Simulation summary

NbBiRa2O6 (R-3) was studied in DFT (r2SCAN), where its energy separation between the two highest valence bands equals 1.55 eV.
Ba3Si2 (P43212) was studied in DFT (r2SCAN), where its energy separation between the two highest valence bands equals 0.00 eV.
CaK2GeCl6 (R3) was studied in r2SCAN+rVV10, where its energy separation between the two highest valence bands equals 1.27 eV.
Within DFT (r2SCAN), ZnGeTeO6 (P312) is found to have an energy separation between the two highest valence bands of 0.13 eV.
Within r2SCAN+rVV10, PaLiBr6 (C2) is found to have an energy separation between the two highest valence bands of 0.14 eV.
Within r2SCAN+rVV10, SrGaAlTe4 (P4/nbm) is found to have an energy separation between the two highest valence bands of 0.00 eV.
Within r2SCAN+rVV10, C7H10AgN3O3 (P-1) is found to have an energy separation between the two highest valence bands of 0.42 eV.
Within DFT (r2SCAN), Ca2(CN2)Cl2 (C2/m) is found to have an energy separation between the two highest valence bands of 0.02 eV.